First-principles data

crystal; space group; method; result
Ac3Mg2VO9; P-3m1; r2SCAN; "electron eff. mass (ab plane) 1.8 m0; effective mass of electrons along the crystallographic c axis 6.4 m0"
ordered MgSn0.5Ge0.5N2; Pmn21; r2SCAN; "electron effective mass m_e* along the a direction 0.18 m0; effective mass of electrons along the crystallographic c axis 0.22 m0; effective electron mass in the b direction 0.24 m0"
AuSeO3; P-1; r2SCAN+rVV10; "electron effective mass at 7° from [11−1] 1.3 m0; electron effective mass at 24° from [1−10] 3.0 m0; electron effective mass at 24° from [011] 18 m0"
Li2UCl5; Pmmn; r2SCAN+U; "electron effective mass m_e* along the a direction 1.3 m0; effective electron mass in the b direction 17 m0; effective mass of electrons along the crystallographic c axis 19 m0"
C14H20BN; P21/m; r2SCAN+rVV10; "electron effective mass m_e* along the a direction 6.0 m0; effective electron mass in the b direction 12 m0"
Cs3Rb3ZnCoO5; Cm; r2SCAN+U; "effective electron mass in the b direction 0.39 m0; electron effective mass at 13° from [101] 0.40 m0; electron effective mass at 10° from [10−1] 0.50 m0"
C10H11NO3S; P-1; r2SCAN+rVV10; "electron m* at 18° relative to the a axis 2.6 m0; electron effective mass at 9° from [01−1] 4.0 m0; electron effective mass at 13° from [111] 6.2 m0"
GdFePoO6; P-31c; r2SCAN+U; "electron eff. mass (ab plane) 0.84 m0; effective mass of electrons along the crystallographic c axis 3.9 m0"
AsOF; P21; r2SCAN+rVV10; "electron effective mass m_e* along the a direction 0.90 m0; effective electron mass in the b direction 1.2 m0; m_e* (⊥ ab) 5.0 m0"
BeSe (beryllium selenide); P-3m1; r2SCAN+rVV10; "electron eff. mass (ab plane) 0.33 m0; effective mass of electrons along the crystallographic c axis 2.5 m0"
C21H16O; P-1; r2SCAN+rVV10; "electron effective mass at 27° from [111] 2.9 m0; electron effective mass at 13° from [11−1] 6.1 m0; electron effective mass at 15° from [1−10] 22 m0"
CuSeO3; P-1; r2SCAN; electron effective mass at 9° from [101] 8.7 m0
RaMnS3; P63/mmc; r2SCAN; "electron eff. mass (ab plane) 1.0 m0; effective mass of electrons along the crystallographic c axis 0.54 m0"
RbNbS6; Cc; r2SCAN+rVV10; "electron effective mass in a direction tilted 9 degrees from the perpendicular to the ab plane 3.9 m0; effective electron mass in the b direction 8.5 m0; electron m* at 9° relative to the a axis 9.2 m0"
K6Cu2O5; C2/m; r2SCAN; "electron effective mass at 7° from [101] 13 m0; effective electron mass in the b direction 44 m0"
Ca4BiI5; C2/m; r2SCAN+rVV10; "effective electron mass in the b direction 0.30 m0; effective mass of electrons along the crystallographic c axis 0.38 m0; effective mass of electrons normal to the (100) plane 2.4 m0"
KIn2F7; Immm; r2SCAN; "electron effective mass m_e* along the a direction 0.46 m0; effective electron mass in the b direction 0.52 m0; effective mass of electrons along the crystallographic c axis 0.55 m0"
CsAgInBr6; C2; r2SCAN+rVV10; "effective electron mass in the b direction 9.4 m0; electron mass in a direction 3° away from the perpendicular to the b–c plane 22 m0; electron m* at 3° relative to the c axis 35 m0"
ZrSe2Cl12; Fdd2; r2SCAN+rVV10; "effective electron mass in the b direction 10 m0; electron effective mass m_e* along the a direction 12 m0; effective mass of electrons along the crystallographic c axis 16 m0"
ordered Cs0.5Rb1.5KAs; P3m1; r2SCAN+rVV10; "electron eff. mass (ab plane) 0.19 m0; effective mass of electrons along the crystallographic c axis 0.16 m0"
Cu3CoF8; P1; r2SCAN+U; "electron effective mass at 3° from [1−10] 3.0 m0; electron m* at 22° relative to the a axis 23 m0"
K5CuTeS2; P4/mmm; r2SCAN+rVV10; "electron eff. mass (ab plane) 0.45 m0; effective mass of electrons along the crystallographic c axis 0.41 m0"
NaLi2SbBr6; R3; r2SCAN+rVV10; "electron eff. mass (ab plane) 1.1 m0; effective mass of electrons along the crystallographic c axis 4.3 m0"
KVBrCl4; C2/m; r2SCAN+U+rVV10; "electron effective mass in a direction tilted 10 degrees from the perpendicular to the ab plane 5.3 m0; effective electron mass in the b direction 8.2 m0; electron m* at 10° relative to the a axis 9.4 m0"